Calculated properties

RPBE gives substitutional Ti at the Ni site of the Σ5 (310)[001] symmetric tilt grain boundary in CsCl-type NiAl (area per solute atom of 0.78 nm²) (remark: not checked against measurements) a Rice-Wang change in work of separation per solute atom, solute at its most stable site on either fracture surface (negative if embrittling) of 0.11 eV.

RPBE predicts that Mn at the Σ9 (114)[1-10] symmetric tilt grain boundary in fcc Rh (one solute atom per 1.23 nm²) (remark: only its sign in r2SCAN was checked against measurements; the fracture surfaces are metastable) has a Rice-Wang change in work of separation per solute atom, solute at its most stable site on either fracture surface (negative if embrittling) of 0.01 eV.